Computed values

crystal & space group & case & functional & result \\
\hline
B2AsP & P-4m2 & (4+4) SL & HSE06 hybrid DFT & volume 12.5 Å³ per atom \\
LaNiGe2 & Cmcm & - & mBEEF & density of states within about 0.4 eV of the Fermi level 0.431 states/eV per atom \\
intermetallic Co8FeAg & P2/c & (2+2) SL & EAM (force field) & bulk modulus 157 GPa \\
intermetallic Ti10VCr & P-62m & (2+2) SL & r2SCAN meta-GGA & density of states within about 0.4 eV of the Fermi level 1.241 states/eV per atom; spin polarisation near the Fermi level 14.67 %; largest spin moment on one atom 3.326 μB \\